DFT results

Q: What does r2SCAN on HSE06 geometries give for the (O_i + Mo_In) complex in bixbyite indium oxide (charge 0, spin 1/2, on the In site with 6 O at a mean 2.19 Å, about C1 symmetry, nucleus: In with 7 O at 2.14 to 2.30 Å, 3.52 Å from the atom with the most spin)?
A: The quadrupole coupling eQVzz/h of ¹¹⁵In is 125 MHz and the net spin on the atom (in its Voronoi cell) is 0.006 electrons.